{"compound": "baddeleyite-type HfO₂", "system": "cobalt substituting for hafnium (Co_Hf), charge 0, spin 5/2, about C1 symmetry, nucleus: O with 1 Co at 2.11 Å and 3 Hf at 2.14 to 2.26 Å, 2.11 Å from the atom with the most spin", "method": "PBEsol on HSE06 geometries", "remark": "a lower, rearranged state exists", "isotropic ¹⁷O hyperfine coupling a [MHz]": -8.48, "axial ¹⁷O hyperfine coupling b (A∥ = a + 2b) [MHz]": -3.87, "quadrupole coupling eQVzz/h of ¹⁷O [MHz]": -1.91, "net spin on the atom (in its Voronoi cell) [electrons]": 0.146}
{"compound": "gas-phase reaction Ru2Cl4(CO)6 → Ru2Cl4(CO)5 + CO", "method": "r²SCAN+rVV10//PBE0-D3(BJ)", "remark": "the same calculation in ωB97M-V missed its lab check", "reaction enthalpy at 298 K [kJ/mol]": 65.3}
{"compound": "a free-standing (100) film of 6 cation layers cut from polar orthorhombic (Pca21) ZrO2", "system": "polar axis c, with 4 H2O taken up on each face per 26 Å² cell", "method": "r²SCAN+rVV10", "remark": "not checked against measurements; some molecules are loosely bound and turn easily; sensitive to the arrangement of H", "spacing between cation layers 1 and 2 (counted from the face with the higher vacuum level) [Å]": 2.656, "spacing between cation layers 2 and 3 (counted from the face with the higher vacuum level) [Å]": 2.641, "spacing between cation layers 3 and 4 (counted from the face with the higher vacuum level) [Å]": 2.638, "spacing between cation layers 4 and 5 (counted from the face with the higher vacuum level) [Å]": 2.636, "spacing between cation layers 5 and 6 (counted from the face with the higher vacuum level) [Å]": 2.638}
{"compound": "zinc-blende ZnTe", "system": "phosphorus in an interstitial position (Pᵢ)", "method": "r²SCAN+rVV10", "remark": "a lower state may be missing", "unpaired electrons (charge +1)": 0.0, "unpaired electrons (charge 0)": 1, "unpaired electrons (charge -1)": 0.0}
{"compound": "Si(100)-(2×1) surface with all dimers doubly occupied by Cl (one per dimer atom)", "system": "recoil ejection of SiCl from the surface, 1.18 nm² cell, 0 K, initial velocity along the outward normal given to the whole SiCl unit, which is anchored by 3 Si-Si bonds and whose Si sits 1.94 Å below the top atom", "method": "HSE06 on r²SCAN geometries", "remark": "the same calculation in r2SCAN missed its lab check on differences between elements' cohesive energies", "frozen-atom removal energy (to take neutral SiCl far away with every atom frozen) [eV]": 6.27}
{"compound": "CoAl", "space_group": "Pm-3m, No. 221", "system": "self-supporting film (orientation (110), thickness 0.8 nm), slab of 4 atomic layers, ordered O adlayer (8.9 atoms/nm²) on the top surface", "method": "DFT (PBEsol)", "remark": "this method missed its lab check on elements' work functions", "work function (mean of the top and bottom faces) [eV]": 5.38}
{"compound": "NiAl", "space_group": "Pm-3m, No. 221", "system": "tungsten substituting for nickel (W_Ni)", "method": "DFT (r2SCAN)", "relaxation volume (216-site supercell) [Å³]": 9.2, "distance from the defect atom to the nearest Al atom [Å]": 2.56, "Bader charge of the W defect atom [e]": -3.32}
{"compound": "gas-phase release of a singly charged chlorine cation from Ga(GeH₃)Cl₂⁺ to form Ga(GeH₃)Cl", "method": "ωB97M-V//ωB97X-D3(BJ)", "remark": "not checked against measurements", "dissociation energy at 0 K [eV]": 7.61}
{"compound": "N-for-O substitution in amorphous In-Zn oxide with 1 In to every 3 Zn", "system": "O site, host d(O–Zn) = 1.95, 1.98, 2.01 Å and d(O–In) = 2.22 Å, EF = E_CBM, μ = ½E(N₂) and ½E(O₂)", "method": "DFT (r2SCAN)", "remark": "a learned potential made the glass; not checked against measurements, and a related check on crystals missed; one site in one model", "formation energy (charge -1) [eV]": 3.85}
{"compound": "gaseous GaHEt2", "system": "name: diethylhydridogallium", "method": "CCSD(T)//ωB97X-D3(BJ)", "remark": "not checked against measurements", "adiabatic ionization energy [eV]": 8.41}
{"compound": "single Au atom on free-standing monolayer 1H-WSe₂ with a V_WSe3 vacancy complex (one W and three neighbouring Se, cut from the upper face)", "system": "adsorption from the upper side, relaxed", "method": "r²SCAN+rVV10", "Bader charge of Au [e]": -0.27, "Hirshfeld moment of Au [μB]": 0.01, "net spin moment [μB]": 1, "shortest Au-W distance [Å]": 2.65, "shortest Au-Se distance [Å]": 2.65}
{"compound": "bare Cu(111)", "system": "N atom (bonded to 3 H, and to Cu of the surface) of intact adsorbed NH3, coverage 1.14 per nm²", "method": "RPBE ΔSCF on r²SCAN+rVV10 geometries", "core-level N 1s binding energy (from the Fermi level, calibrated to one measured line) [eV]": 400.00}
{"compound": "gaseous InMe2(NH3)⁻", "system": "singlet, in loosely held pieces, anion of: amminedimethylindium", "method": "ωB97X-D3(BJ)", "shortest In-C distance [Å]": 2.292, "In-N distance [Å]": 4.866}
{"compound": "one Zr atom on free-standing monolayer 1H-WS2 with one W vacancy", "method": "r²SCAN+rVV10", "remark": "this method missed its lab check", "binding energy (at its deepest site, against the free atom, positive if bound) [eV]": 13.46, "energy relative to bulk Zr (at its deepest site) [eV]": -7.51, "energy relative to an adatom on the pristine sheet (at its deepest site) [eV]": -11.24}
{"compound": "polar orthorhombic (Pca21) HfO2 with La on 6.25% of the cation sites, Ce on 3.12% of the cation sites and compensating vacancies on 1.56% of the O sites", "system": "stress-free, one quasi-random Hf29La2CeO63 cell", "method": "r²SCAN+rVV10", "effective coordination number of La": 6.6, "mean bond length of La [Å]": 2.393, "effective coordination number of Hf": 6.6, "mean bond length of Hf [Å]": 2.131, "effective coordination number of Ce": 6.8, "mean bond length of Ce [Å]": 2.273}
{"compound": "isolated neutral V–Ta atom pair", "system": "lowest electronic state obtained, classical binary collision, repulsive part of the potential only, vanadium on tantalum at rest, incident energy in the lab frame", "method": "scalar-relativistic r²SCAN", "remark": "not checked against measurements", "nuclear stopping cross section (at 128 eV) [eV Å²]": 168, "nuclear stopping cross section (at 384 eV) [eV Å²]": 335, "nuclear stopping cross section (at 1282 eV) [eV Å²]": 649, "nuclear stopping cross section (at 3845 eV) [eV Å²]": 1060}
{"compound": "B substituting for Si at the coincidence interface of tetragonal MoSi2(110) with Si-terminated 3C-SiC(111)", "system": "one solute atom per 0.71 nm², with SiC strained -2% and -2.3% to fit a 4:9 surface-cell match at 0.1° rotation", "method": "DFT (PBEsol)", "remark": "the same calculation in r2SCAN missed its lab check; an idealized interface, with no sites tried inside the SiC", "Rice-Wang change in the work of separation per solute atom (negative if embrittling) (solute on the MoSi2 fracture surface) [eV]": -0.08}
{"compound": "gaseous hydrazine (N2H4)", "system": "N atom (bonded to 2 H and N; one of 2 alike), free molecule", "method": "r²SCAN+rVV10", "shortest bond length N-H [Å]": 1.01, "longest bond length N-H [Å]": 1.02, "bond length N-N [Å]": 1.43}
{"compound": "a-InGaZnO₄ at a low density of 5.24 g/cm³", "system": "In atom (bonded to 5 O at 2.06 to 2.25 Å), defect-free, melt-quenched sample 5", "method": "DFT (r2SCAN)", "remark": "such values missed their lab check, which had only other elements; a learned potential made the glass", "quadrupole coupling C_Q of ¹¹⁵In [MHz]": -168, "field-gradient asymmetry η": 0.54}
{"compound": "zinc-blende BP", "space_group": "F-43m, No. 216", "system": "nickel in an interstitial position (Niᵢ)", "method": "DFT (r2SCAN)", "Bader charge of the Ni atom (defect charge 0) [e]": 0.20}
{"compound": "isolated neutral Sn–Pb atom pair", "system": "collision: head-on, energy: CM frame, electronic state: lowest found", "method": "scalar-relativistic CCSD(T)", "remark": "not checked against measurements", "distance of closest approach (at 300 eV) [Å]": 1.040}
{"compound": "third transition state in the aqueous cleavage of the Si-O bond of SiF3-OSi(OH)3 (a cluster model of SiO2) by HF2⁻ with NH4⁺", "system": "3 further explicit waters, etchant at 1 mol/L, its parts already together, associative path; at this point: H transfer", "method": "ωB97M-V/SMD//B3LYP-D4", "Si-O Wiberg bond order (bond to the leaving group)": 0.41, "intrinsic atomic orbital charge on the central Si [e]": 2.00, "intrinsic atomic orbital charge on the leaving O [e]": -0.91}
{"compound": "AlBrCl₃ on the γ-TiAl(110) surface terminated by Al", "method": "rev-vdW-DF2", "remark": "this method missed its lab check", "formation energy (against Al(s), HBr(g), HCl(g) and H2(g)) [eV]": -6.10}
{"compound": "YAlO₃ with the perovskite structure", "system": "SG Pnma, σij = 0, pseudocubic a ≤ b ≤ c", "method": "DFT (LDA)", "remark": "this method missed its lab check", "lattice constant a [Å]": 3.652, "lattice constant b [Å]": 3.680, "lattice constant c [Å]": 3.680, "volume per formula unit [Å³]": 49.42}